DFT results

With r2SCAN+rVV10, we obtain for orthorhombic Cu2SiTeS2 (Imm2) a total magnetic moment per atom of 0.00 Bohr magnetons per atom. With DFT-r2SCAN, we obtain for tetragonal CaSnSe2 (I4_1/amd) a total magnetic moment per atom of 0.00 Bohr magnetons per atom. Calculations on orthorhombic CeHf2N4 (Cmcm) with DFT-r2SCAN yield a total magnetic moment per atom of 0.00 Bohr magnetons per atom. Calculations on Y2TiN3 (Immm) with DFT-PBEsol yield a total magnetic moment per atom of 0.00 Bohr magnetons per atom.